Computed values

| Formula | Symmetry | Case | Theory | Calculated E_gap [eV] | experiment |
|---|---|---|---|---|---|
| wurtzite ZnO | P63mc | +1.5% biaxial strain in the (0001) plane, other dimensions held | GLLB-SC | 2.2 | unstrained ZnO (wurtzite, P63mc): band gap 3.4 eV (300 K) |
| Cr2Se3 | R-3 | +1.5% uniaxial strain along [0001] | LDA | 0.0 | - |